Computed values

amorphous In-Zn-O with In:Zn = 1:5, Zn atom (bonded to 5 O; 3.58 Å from the defect) at an O vacancy holding one H (charge +1; as H on metal; the missing O was bonded to 4 Zn; nearest metals Zn at 1.8 Å, Zn at 1.8 Å, Zn at 2.4 Å, Zn at 2.9 Å and Zn at 3.1 Å) by r²SCAN (remark: such values missed their lab check; a learned potential made the glass) -> ⁶⁷Zn quadrupolar coupling constant C_Q 19.1 MHz, ηQ 0.68
α-quartz silicon dioxide, lead on the silicon site (Pb_Si), in its lowest form at each charge by DD-r2SCAN (remark: not checked against measurements) -> (0/1-) acceptor level above the valence band 6.54 eV, pressure dependence of the (0/-1) level above EV, d(ET − EV)/dP 88 meV/GPa, pressure coefficient of the (0/-1) transition level relative to the conduction band, as depth below the CBM 41 meV/GPa
bilayer of MoSSe (Se-Mo-S from the bottom) on MoSSe (S-Mo-Se from the bottom) midway between AbA BcB and AbA CaC stacking, sites lettered from the bottom, anions in capitals, in an applied vertical field D/ε0, positive upward, atoms held fixed by r2SCAN+rVV10 (remark: not checked against measurements) -> total energy relative to the AbA BcB configuration in an applied out-of-plane field of 2 V/nm 12.85 meV per unit cell
GaAs (gallium(III) arsenide), phosphorus on the gallium site (P_Ga), with the pure elements as reservoirs by HSE (remark: not checked against measurements) -> formation energy for EF in the middle of the band gap 2.72 eV, ground-state defect charge for EF − EV = Eg/2 1 e, defect formation energy at the valence band maximum (q = +2) 1.38 eV, defect formation energy at the valence band maximum (q = +1) 2.04 eV, defect formation energy at the valence band maximum (q = 0) 3.00 eV
the gas-phase reaction InH2(NiPr2) → InH + HNiPr2 by PBE0-D3(BJ) (remark: not checked against measurements) -> enthalpy of activation, ΔH‡, at T = 298 K for one step 185.5 kJ/mol, molar entropy of activation for one step at 298 K and 1 bar 7 J/(mol K)
(1 0 -3)//(-5 3 6) asymmetric boundary (90°) in Os2Al3-structured Ru2Al3 by r2SCAN + Landauer transport (remark: this method missed its lab check on pure metals' clean boundaries) -> area-normalized resistance 2.89 fΩ m², electron reflection coefficient R (mean), (1 0 -3) side incidence 54.6 %, electron reflection coefficient R (mean), (-5 3 6) side incidence 60.8 %, Landauer conductance per unit cross-sectional area 0.1995 ×10¹⁵ S/m²
gas-phase dissociative electron attachment e⁻ + c-C4H6F2 → C4H5F2⁻ (SMILES FC1(F)[CH]CC1) + H, parent molecule: 1,1-difluorocyclobutane by PBE0-D3(BJ)//ωB97X-D3(BJ) (remark: not checked against measurements) -> thermodynamic threshold energy at 0 K 3.18 eV
Mo (space group Im-3m), free-standing 0.63 nm thick (100) film, 4 atomic layers by r²SCAN (remark: magnetic here, unlike the bulk, perhaps spuriously) -> separation of atomic planes 1 and 2 from the top after relaxation 1.330 Å, separation of atomic planes 2 and 3 from the top after relaxation 1.730 Å, separation of atomic planes 3 and 4 from the top after relaxation 1.330 Å
gas-phase reaction Zn(NH2)(NMe2) → Zn(NH2) + NMe2 by a collision-limit estimate on r2SCAN-D4//PBE0-D3(BJ) (remark: not checked against measurements) -> upper-limit estimate of log10(k∞ / s⁻¹) at T = 200 °C -10.7, upper-limit estimate of log10(k∞ / s⁻¹) at T = 300 °C -5.6, upper-limit estimate of log10(k∞ / s⁻¹) at T = 400 °C -2.0
AlN (aluminium nitride), aluminum vacancy (V_Al), in its lowest form at each charge by DD-r2SCAN (remark: not checked against measurements) -> relaxation volume for q = -2, EF at the VBM 5.6 Å³, charge-state -2 relaxation volume, Fermi level pinned to the conduction band edge -8.4 Å³, formation energy shift per percent of tensile biaxial (001) strain, q = -2, at EF = EV -350 meV/%, strain derivative of the defect formation energy for uniaxial stress along [100] (tensile strain positive), charge state -2, EF at the VBM, minimum over defect orientations -143 meV/%, formation energy change per unit tensile strain under [100] uniaxial stress, highest value over orientations, q = -2, EF at the valence band maximum -116 meV/%
amorphous mixed oxide of indium, gallium and zinc in the atomic proportions 5:1:6, In atom (bonded to 5 O and 1 H; to 5 O without the defect; 2.02 Å from the defect) at an O vacancy holding two H (charge 0; as two H on metals; the missing O was bonded to 3 In; nearest metals In at 2.0 Å, In at 2.4 Å, In at 2.5 Å, In at 2.6 Å and In at 3.1 Å) by LAK on r2SCAN geometries (remark: such values missed their lab check, which had only other elements; a learned potential made the glass; includes a lasting rearrangement of the glass) -> QCC C_Q for In-115 -108 MHz
(0001) surface of β-Si3N4 terminated by NH2 (6.0 nm⁻²) and NH (6.0 nm⁻²), etch step (*N)2SiF2 + HCOOH(g) → (*N)SiF2(OCHO) + *NH (HCOOH breaking the Si-N back bond; once the site has reacted with 1 HF; the site also has a dative bond to *NH2), 1.50 nm² cell by transition-state theory on rev-vdW-DF2//r2SCAN+rVV10 (remark: r2SCAN+rVV10 missed its lab check on barriers) -> log₁₀ of the barrier-crossing rate (s⁻¹ per free site) from the gas phase at 250 °C and 1 Torr -25.1, log₁₀ of the barrier-crossing rate (s⁻¹ per free site) from the gas phase at 600 °C and 1 Torr -15.3, log10 of the rate constant in s⁻¹ for reaction from the adsorbed state at 25 °C -44.3, log10 of the rate constant in s⁻¹ for reaction from the adsorbed state at 250 °C -20.5, log10 of the rate constant in s⁻¹ for reaction from the adsorbed state at 600 °C -7.9
reaction Ru(dmpd)2(g) + 39 O3(g) → Ru(s) + 14 CO2(g) + 39 O2(g) + 11 H2O(g), dmpd: 2,4-dimethylpentadienyl by ωB97M-V with measured sublimation enthalpies (remark: this method missed its lab check) -> 298 K reaction enthalpy -158.53 eV
gas-phase reaction SiH2Br2 → SiH2Br + Br by a collision-limit estimate on r2SCAN-D4//PBE0-D3(BJ) (remark: not checked against measurements) -> upper-limit estimate of log10(k∞ / s⁻¹) at T = 200 °C -24.2, upper-limit estimate of log10(k∞ / s⁻¹) at T = 300 °C -17.1, upper-limit estimate of log10(k∞ / s⁻¹) at T = 400 °C -12.0
Ni(iPr-amd)2 adsorbed on Al/Ni-terminated NiAl(110) precovered with 21.9 Ni per nm², 1.64 nm² cell, iPr-amd: N,N'-diisopropylacetamidinate by r2SCAN+rVV10//rev-vdW-DF2 (remark: the same calculation in rev-vdW-DF2 missed its lab check on clean surfaces; may include the slab's own magnetism) -> chemisorption or physisorption energy (negative if bound) -3.96 eV
gaseous LaH(OMe)2, name: hydridodimethoxolanthanum by binary-encounter-Bethe (BEB) theory on Hartree-Fock orbitals with an ωB97M-V threshold (remark: not checked against measurements; Hartree-Fock's electronic state may differ from DFT's) -> peak electron-impact total ionization cross section (TICS) 14.7 Å², electron energy E_max at peak ionization cross section 76 eV
F* + Si3H8* → HF* + SiH3SiH2SiH2* on Si-terminated tetragonal WSi2(112) by rev-vdW-DF2 -> length of the breaking Si-H bond in the transition state 1.84 Å, hydrogen-fluorine distance in the activated complex (bond being formed) 1.25 Å, TS imaginary mode frequency with a frozen slab (absolute value) 1051 cm-1, Bader charge on the adsorbate in the transition state (net) -0.53 e, ΔE_ZPE‡ for the forward reaction -0.09 eV
loss of neutral PH3 from gas-phase Cu(PH3)⁺ to give Cu⁺ by ωB97M-V//ωB97X-D3(BJ) (remark: not checked against measurements) -> dissociation energy at 0 K 2.39 eV
amorphous GaF3, reaction Ga(CH3)3* → Ga vacancy + Ga(CH3)3(g) at a top Ga atom (originally bonded to 5 F), 1.39 nm² cell by r2SCAN+rVV10 (remark: not checked against measurements; a state may be metastable; one site of one small amorphous model) -> etch product desorption energy 1.99 eV
dissociation of gaseous RhBr(CO)2 into RhBr(CO) and CO by B2GP-PLYP-D3(BJ)//ωB97X-D3(BJ) (remark: not checked against measurements) -> ΔE_diss(0 K) 2.13 eV
gas-phase ion-pair formation e⁻ + Sn(allyl)Cl3 → SnCl3⁻ + allyl⁺ + e⁻ by B2GP-PLYP-D3(BJ)//ωB97X-D3(BJ) (remark: not checked against measurements) -> thermodynamic threshold energy at 0 K 6.12 eV
monoclinic ZrO2 (space group P21/c), interstitial H next to interstitial H, in its lowest form at each charge by r²SCAN (remark: not checked against measurements) -> relaxation volume in charge state 0 3.7 Å³, rate of change of formation energy with (001) in-plane biaxial tensile strain at charge 0 -58 meV/%, ∂E_form/∂ε for [100] uniaxial loading with free lateral relaxation, tensile strain positive, charge 0 -7 meV/%
TiAl (space group P4/mmm), free-standing 0.6 nm diameter [110] nanowire, indices of the four-atom cell, 5 atoms per repeat, as Al3Ti2 by PBEsol on rescaled r2SCAN geometries (remark: not checked against measurements) -> excess energy with respect to bulk at 0 K with metallic aluminum as the reference for surplus atoms 1.315 eV per atom, E_excess/A_nominal at 0 K (surplus atoms vs. metallic Al) 2.00 J/m²
H-capped Si(111) (one H per first-layer Si) functionalized with 5.2 Br per nm² by displacement of H, recoil ejection of SiBr from the surface, kick along the outward normal to the group SiBr as a whole, which has 3 Si-Si bonds to the surface and whose Si lies 2.23 Å below the highest atom, 1.15 nm² cell at 0 K, one trajectory after a recoil of 16.42 eV by r2SCAN molecular dynamics -> potential energy change ΔV at 82.49 fs along the trajectory 8.99 eV, potential energy change ΔV at 95.69 fs along the trajectory 9.83 eV